DFT results

formula & symmetry & method & result \\
\hline
W4Se5STe2 & P1 & SevenNet-0+D3(BJ) (machine-learned potential) & Voigt–Reuss–Hill shear modulus 16.33 GPa; modulus of elasticity (Hill average) 44.41 GPa; maximum zone-centre phonon frequency ω_max of the modelled cell 337.0 cm^-1; alloy formation enthalpy from the Cm parent compounds W2S3Te and W2Se3Te -0.115 meV atom⁻¹; Hill-averaged Poisson ratio 0.360 \\
LuInSi2O7 & C2 & PET-OMAD-S (machine-learned potential) & Voigt–Reuss–Hill shear modulus 58.28 GPa; modulus of elasticity (Hill average) 153.8 GPa; maximum zone-centre phonon frequency ω_max of the modelled cell 1087 cm^-1; Hill-averaged Poisson ratio 0.320; aggregate compressional wave velocity V_P 6.273 km/s; transverse elastic wave velocity in the polycrystal 3.229 km/s \\
KNaMg2As2 & P4mm & MACE-MPA-0 (machine-learned potential) & Voigt–Reuss–Hill shear modulus 16.52 GPa; modulus of elasticity (Hill average) 41.84 GPa; stiffness matrix element C11 71.05 GPa; stiffness matrix element C12 11.64 GPa; stiffness matrix element C13 15.85 GPa; stiffness matrix element C33 44.40 GPa \\
vacancy-ordered double perovskite Cs2PtBr6 & - & DFT-PBEsol & Voigt–Reuss–Hill shear modulus 6.59 GPa; modulus of elasticity (Hill average) 16.53 GPa; stiffness matrix element C11 17.73 GPa; stiffness matrix element C12 7.94 GPa; stiffness matrix element C44 8.04 GPa \\
Nb6IrPt & Pm-3 & PET-OMAD-S (machine-learned potential) & Voigt–Reuss–Hill shear modulus 81.61 GPa; modulus of elasticity (Hill average) 215.8 GPa; maximum zone-centre phonon frequency ω_max of the modelled cell 271.1 cm^-1; alloy formation enthalpy from the Pm-3n parent compounds Nb3Pt and Nb3Ir 0.707 meV atom⁻¹; Hill-averaged Poisson ratio 0.322; aggregate compressional wave velocity V_P 5.164 km/s \\
ZnAl2Se3Te & P1 & PET-OMAD-S (machine-learned potential) & Voigt–Reuss–Hill shear modulus 24.03 GPa; modulus of elasticity (Hill average) 59.75 GPa; Hill-averaged Poisson ratio 0.243; aggregate compressional wave velocity V_P 3.940 km/s; transverse elastic wave velocity in the polycrystal 2.296 km/s; Debye characteristic temperature from elastic data 258.7 K \\
RbNaPtH2 & R3m & DFT (LDA) & Voigt–Reuss–Hill shear modulus 4.18 GPa; modulus of elasticity (Hill average) 11.40 GPa; stiffness matrix element C11 27.32 GPa; stiffness matrix element C12 17.79 GPa; stiffness matrix element C13 10.58 GPa \\
EuIrCuZn & R3m & MACE-MPA-0 (machine-learned potential) & Voigt–Reuss–Hill shear modulus 31.04 GPa; modulus of elasticity (Hill average) 81.04 GPa; stiffness matrix element C11 146.2 GPa; stiffness matrix element C12 69.60 GPa; stiffness matrix element C13 27.49 GPa; stiffness matrix element C33 105.2 GPa \\
Nb6IrAl & Pm-3 & PET-OMat-S (machine-learned potential) & Voigt–Reuss–Hill shear modulus 78.49 GPa; modulus of elasticity (Hill average) 205.1 GPa; stiffness matrix element C11 319.4 GPa; stiffness matrix element C12 105.7 GPa; stiffness matrix element C44 63.72 GPa; Hill-averaged Poisson ratio 0.307 \\
IrPtCuGa & F-43m & PET-OMAD-S (machine-learned potential) & Voigt–Reuss–Hill shear modulus 60.77 GPa; modulus of elasticity (Hill average) 166.3 GPa; stiffness matrix element C11 243.5 GPa; stiffness matrix element C12 195.1 GPa; stiffness matrix element C44 110.5 GPa; Hill-averaged Poisson ratio 0.369 \\
Ti2Ni5Pd & I4/mmm & EAM (force field) & Voigt–Reuss–Hill shear modulus 42.03 GPa; modulus of elasticity (Hill average) 113.4 GPa; maximum zone-centre phonon frequency ω_max of the modelled cell 327.5 cm^-1; alloy formation enthalpy from the Pm-3m parent compounds TiNi3 and TiPd3 33.19 meV atom⁻¹; Hill-averaged Poisson ratio 0.349; aggregate compressional wave velocity V_P 4.797 km/s \\
SnGeTiO6 & P312 & rigid-ion Morse (force field) & Voigt–Reuss–Hill shear modulus 128.5 GPa; modulus of elasticity (Hill average) 323.6 GPa; stiffness matrix element C11 421.4 GPa; stiffness matrix element C12 153.4 GPa; stiffness matrix element C13 137.6 GPa; stiffness matrix element C33 331.7 GPa \\
ZrCu5P & P4/mmm & PET-MAD-S 1.6 (machine-learned potential) & Voigt–Reuss–Hill shear modulus 17.85 GPa; modulus of elasticity (Hill average) 50.99 GPa; stiffness matrix element C11 152.1 GPa; stiffness matrix element C12 113.3 GPa; stiffness matrix element C13 97.79 GPa; stiffness matrix element C33 148.0 GPa \\
Ag4SnSb & P4mm & MACE-MPA-0 (machine-learned potential) & Voigt–Reuss–Hill shear modulus 12.76 GPa; modulus of elasticity (Hill average) 35.73 GPa; stiffness matrix element C11 70.67 GPa; stiffness matrix element C12 49.04 GPa; stiffness matrix element C13 50.29 GPa; stiffness matrix element C33 101.0 GPa \\
Ru3ZnSiGe & I4/mmm & MACE-MPA-0 (machine-learned potential) & Voigt–Reuss–Hill shear modulus 89.64 GPa; modulus of elasticity (Hill average) 235.4 GPa; maximum zone-centre phonon frequency ω_max of the modelled cell 293.0 cm^-1; Hill-averaged Poisson ratio 0.313; aggregate compressional wave velocity V_P 5.834 km/s; transverse elastic wave velocity in the polycrystal 3.043 km/s \\
HfSn2PtS8 & C2/m & BEEF-vdW & Voigt–Reuss–Hill shear modulus 25.71 GPa; modulus of elasticity (Hill average) 63.53 GPa; Hill-averaged Poisson ratio 0.235; aggregate compressional wave velocity V_P 3.812 km/s; transverse elastic wave velocity in the polycrystal 2.243 km/s \\
PtSnS & Pca2_1 & DFT-PBEsol & Voigt–Reuss–Hill shear modulus 66.92 GPa; modulus of elasticity (Hill average) 172.0 GPa; maximum zone-centre phonon frequency ω_max of the modelled cell 328.7 cm^-1; Hill-averaged Poisson ratio 0.285; aggregate compressional wave velocity V_P 4.704 km/s; transverse elastic wave velocity in the polycrystal 2.579 km/s \\
La3BiS3 & C2/m & SevenNet-l3i5+D3(BJ) (machine-learned potential) & Voigt–Reuss–Hill shear modulus 15.48 GPa; modulus of elasticity (Hill average) 42.07 GPa; Hill-averaged Poisson ratio 0.359; aggregate compressional wave velocity V_P 3.674 km/s; transverse elastic wave velocity in the polycrystal 1.725 km/s; Debye characteristic temperature from elastic data 180.4 K \\
Hf4ZnN2S & P-6m2 & MACE-MPA-0 (machine-learned potential) & Voigt–Reuss–Hill shear modulus 74.72 GPa; modulus of elasticity (Hill average) 192.1 GPa; stiffness matrix element C11 246.3 GPa; stiffness matrix element C12 92.72 GPa; stiffness matrix element C13 109.8 GPa; stiffness matrix element C33 225.8 GPa \\
Ni2Zn2Ge & P-3m1 & DFT-PBEsol & Voigt–Reuss–Hill shear modulus 59.41 GPa; modulus of elasticity (Hill average) 156.3 GPa; stiffness matrix element C11 228.8 GPa; stiffness matrix element C12 117.9 GPa; stiffness matrix element C13 83.09 GPa; stiffness matrix element C33 243.2 GPa \\
ScZr4In & Cmmm & PET-MAD-S 1.6 (machine-learned potential) & Voigt–Reuss–Hill shear modulus 30.70 GPa; modulus of elasticity (Hill average) 80.84 GPa; Hill-averaged Poisson ratio 0.317; aggregate compressional wave velocity V_P 4.261 km/s; transverse elastic wave velocity in the polycrystal 2.207 km/s; Debye characteristic temperature from elastic data 258.5 K \\
Cd3Al3Bi3SeS2 & Cm & DFT-PBEsol & Voigt–Reuss–Hill shear modulus 19.21 GPa; modulus of elasticity (Hill average) 50.74 GPa; Hill-averaged Poisson ratio 0.321; aggregate compressional wave velocity V_P 3.566 km/s; transverse elastic wave velocity in the polycrystal 1.832 km/s; Debye characteristic temperature from elastic data 199.4 K \\
Na2InYI6 & R3 & PET-OMAD-S (machine-learned potential) & Voigt–Reuss–Hill shear modulus 4.50 GPa; modulus of elasticity (Hill average) 12.12 GPa; stiffness matrix element C11 18.17 GPa; stiffness matrix element C12 10.28 GPa; stiffness matrix element C13 10.80 GPa; stiffness matrix element C33 18.74 GPa \\
Mn5Al2 & R-3m & SevenNet-0 (machine-learned potential) & Voigt–Reuss–Hill shear modulus 53.80 GPa; modulus of elasticity (Hill average) 140.6 GPa; stiffness matrix element C11 194.2 GPa; stiffness matrix element C12 81.60 GPa; stiffness matrix element C13 75.04 GPa; stiffness matrix element C33 247.2 GPa \\